Formula	Space group	System	Theory	Remark	Result
ordered CdTe$_{0.25}$S$_{0.75}$	R3m	-	HSE06	-	theoretical minimum direct band gap 0.67 eV; theoretical SOC-corrected band gap 0.36 eV
Fe$_4$Co(110) surface	I4/mmm	-	r2SCAN	on (110), next to Fe	r2SCAN H$_2$* dissociation barrier 0.00 eV; H$_2$ dissociated-state energy with the fragments next to each other (r2SCAN meta-GGA) -1.51 eV; H$_2$ dissociation TS energy (r2SCAN) -0.35 eV
CuSn$_2$Sb$_3$	P3m1	-	r2SCAN+rVV10	-	density 6.70 g/cm^3; energy relative to competing phases 104 meV atom⁻¹; cohesive energy E$_c$ 3.15 eV per atom; Fermi-level density of states 0.47 per eV per atom
Cu$_2$ZnSnTe$_2$Se$_2$	C2	carriers: holes	HSE06 with spin-orbit coupling where it matters, averaged at 300 K, over all directions	-	avg. m$_h$* at the HSE06 level 0.38 m₀
YbMo$_6$S$_8$	R$\bar{3}$	-	r2SCAN	-	modulus of elasticity in shear 32 GPa; Young's modulus 84 GPa
Tl$_6$PbI$_8$	R$\bar{3}$	-	HSE06	-	theoretical minimum direct band gap 3.23 eV; theoretical SOC-corrected band gap 2.62 eV
In3AlO6	R-3	-	r2SCAN+rVV10	-	formation energy -2.25 eV per atom
Mg6GaSn2	Immm	(110) surface	r2SCAN	-	workfunction 3.76 eV
ZnC2O4	P21/c	-	the study of doping limits (r2SCAN, against HSE06's band edges)	-	n-type doping limit below the CBM 1.31 eV; p-type Fermi level limit above E$_v$ 1.53 eV
Sr$_4$TiN$_4$	P$\bar{1}$	-	the study of doping limits (r2SCAN, against HSE06's band edges)	-	p-type Fermi level limit above E$_v$ 0.33 eV; n-type doping limit below the CBM -0.33 eV
Ca$_5$Al$_2$Bi$_6$	Pbam	-	r2SCAN+rVV10	-	V/N 30.5 A^3/atom
gamma-Pb$_3$V$_2$O$_8$	-	-	r2SCAN	-	density 7.48 g/cm^3; energy relative to competing phases 21 meV atom⁻¹; cohesive energy E$_c$ 5.15 eV per atom